Simulation summary

ordered AlSb₀.₁₂₅As₀.₈₇₅ (space group F4̄3m), rhenium on the aluminum site, ordered-alloy host, Wyckoff position 16e, coordinated by 3 As and 1 Sb (mean bond length 2.49 Å); DD-RSH-CAM (remark: a charge may not be stable); q_max (stable charge states): 2 e; lower limit of the stable charge states: -1 e
ordered Ga₀.₈₇₅Al₀.₁₂₅As (space group F4̄3m), iridium on the aluminum site, ordered phase of the alloy; DFT-HSE06 (remark: a charge may not be stable); q_max (stable charge states): 2 e
ordered Mg₀.₅Zn₀.₅Se (space group P4̄m2), bismuth on the zinc site, ordered phase of the alloy; DFT-HSE06 (remark: a charge may not be stable; a further charge may be stable); q_max (stable charge states): 1 e
ordered Ga₀.₁₂₅Al₀.₈₇₅N (space group Cm), gold in an interstitial position, ordered phase of the alloy; r2SCAN with HSE06 band edges (remark: a lower state may be missing; a further charge may be stable); q_max (stable charge states): 1 e; lower limit of the stable charge states: -1 e
ordered Ga₀.₂₅Al₀.₇₅P (space group P4̄3m), iron on the aluminum site, ordered phase of the alloy; DD-RSH-CAM (remark: this method missed its lab check); q_max (stable charge states): 0.00 e; lower limit of the stable charge states: -1 e
ordered ZnSe₀.₂₅S₀.₇₅ (space group P4̄3m), chromium in an interstitial position, ordered phase of the alloy; DFT-HSE06 (remark: a lower state may be missing; a further charge may be stable; this method missed its lab check); q_max (stable charge states): 2 e; lower limit of the stable charge states: 0.00 e
MgZn7Se8 (space group F-43m), B on Mg's site, an ordered alloy; DFT-HSE06 (remark: this method missed its lab check); q_max (stable charge states): 1 e; lower limit of the stable charge states: 0.00 e
BiSbTe₃ (space group P2/m), lithium on the antimony site, ordered phase of the alloy; DD-RSH-CAM (remark: a further charge may be stable; this method missed its lab check); q_max (stable charge states): 0.00 e; lower limit of the stable charge states: -2 e
ordered In₀.₂₅Al₀.₇₅As (space group P4̄3m), calcium on the aluminum site, ordered phase of the alloy; DFT-HSE06 (remark: a further charge may be stable; not checked against measurements); q_max (stable charge states): 0.00 e; lower limit of the stable charge states: -1 e